Simulation summary

- Zn8Be4Sn5Si7N24 (P1): r2SCAN ΔE<sub>f</sub> -0.69 eV atom⁻¹
- PdSi9 (R-3m): r2SCAN ΔE<sub>f</sub> -0.06 eV atom⁻¹
- La<sub>3</sub>GeTe<sub>2</sub> (Fddd): r2SCAN+D4 volume 33.1 A^3/atom
- ordered RbNa<sub>0.25</sub>Li<sub>0.75</sub>O (P-42m): r2SCAN density 3.86 g/cm³, ΔE vs. competing phases 51 meV per atom, energy of cohesion 3.07 eV atom⁻¹
- ordered Rb<sub>0.5</sub>K<sub>0.5</sub>Sn(112) surface (I4<sub>1</sub>/acd): r2SCAN+rVV10 E<sub>surf</sub> 0.27 J/m2
- MgSnO<sub>4</sub>H<sub>2</sub> (Pm): r2SCAN+rVV10 ΔE<sub>f</sub> -1.87 eV atom⁻¹
- Ca2PbF6 (P-6): r2SCAN+rVV10 modulus of rigidity (G) 42 GPa, Young's modulus 110 GPa
- Os<sub>5</sub>Ti<sub>3</sub>Ge<sub>2</sub>(0001) surface (R-3m): r2SCAN+rVV10 (remark: may be polar) E<sub>surf</sub> 3.25 J/m2
- SiTeS (P2<sub>1</sub>/c): r2SCAN+D4 modulus of rigidity (G) 6 GPa, Young's modulus 16 GPa
- Ir<sub>3</sub>RuTi<sub>2</sub>Hf<sub>2</sub> (Amm2): OFR2 ΔE<sub>f</sub> -0.88 eV atom⁻¹
- ZnPbK<sub>2</sub>O<sub>4</sub> (Pc): r2SCAN modulus of rigidity (G) 22 GPa, Young's modulus 57 GPa
- VO<sub>4</sub>SeF (P2<sub>1</sub>): r2SCAN+rVV10 volume 13.1 A^3/atom